First-principles data

compound  space group  system  functional  remark  result  experiment
akimotoite (magnesium metasilicate)  -  (0001) face, 4.6 Å film  RPBE+D3  -  CBM depth below vacuum 1.23 eV  -
NaAgP$_{4}$Bi$_{2}$Se$_{12}$  P1  -  DFT-PBEsol  doubtful  directionally averaged hole effective mass (harmonic mean) 2.923 m_e  -
D024 HfPd$_{3}$ (0001) surface  P6$_{3}$/mmc  20.9 Å film  DFT-r2SCAN  -  work function 4.83 eV  -
zinc blende aluminum arsenide (110) surface  -  10.0 Å film  MS2  -  ionization potential 5.63 eV  AlAs (F-43m): ionisation energy 6 eV
ordered AlP$_{0.875}$As$_{0.125}$  R3m  neutral v$_{\mathrm{Al}}$ center (site 2 of 8), 48-atom cell  DFT-PBE  doubtful: the moment doesn't fit the electron count, so bands are partly filled on this k-mesh  net spin magnetisation per cell 1.251 μB; maximum spin magnetic moment on a single atom 0.264 μB  -
ordered Hg$_{0.5}$Cd$_{0.5}$Se  -  film with its surfaces parallel to the (11-20) planes, about 9 Å thick, with Te for the outermost Se  DFT-PBEsol  -  calculated direct band gap 1.128 eV  -
MgCu2-type SrPt$_{2}$  -  -  PW91  -  D(E) averaged from about 0.4 eV below to about 0.4 eV above E$_{F}$ 0.565 states/eV per atom  -
GaAlN2  Pmc21  (010) surface, 5.5 Å film  DFT-PBEsol  -  CBM depth below vacuum 3.60 eV  -
ordered Si$_{0.5}$Ge$_{0.25}$Sn$_{0.25}$  R3m  -  DFT-PBEsol  doubtful  D(E) averaged from about 0.2 eV below to about 0.2 eV above E$_{F}$ 0.071 states/eV per atom  -
TaNbWSe$_{4}$S$_{2}$  Cm  -  DFT (LDA)  doubtful: it includes the strain energy of another functional's geometry  ΔE$_{f}$ -0.92 eV per atom  -
Be12Ta  C2/m  -  DFT-PBEsol  -  D(E) averaged from about 0.4 eV below to about 0.4 eV above E$_{F}$ 0.189 states/eV per atom  -
Cs$_{2}$MnHgF$_{6}$  Fm-3m  -  DFT-PBEsol  -  mean atomic volume 20.3 Å³/atom  -
In$_{5}$NP$_{2}$As$_{2}$  Cm  neutral v$_{\mathrm{In}}$ center (site 5 of 5), 30-atom cell  DFT-PBEsol  -  calculated E$_{LUMO}$ − E$_{HOMO}$ 0.000 eV  -
zinc blende silicon carbide  -  P$_{\mathrm{Si}}$ center, 1 in 27  DFT-PBEsol  doubtful  net spin magnetisation per cell 0.209 μB; maximum spin magnetic moment on a single atom 0.002 μB  -
GeSe  R3m  -  rev-vdW-DF2  -  elastic stiffness c44 31.80 GPa; Poisson's ratio ν$_{H}$ in the Hill approximation 0.231; isotropic aggregate V$_{P}$ 3.749 km/s; isotropic aggregate V$_{S}$ 2.217 km/s; θ$_{D}$ from elastic constants 253.7 K  -
CaFCl  P6$_{3}$/mmc  -  PBE+D3(BJ)  -  calculated band gap 5.54 eV  -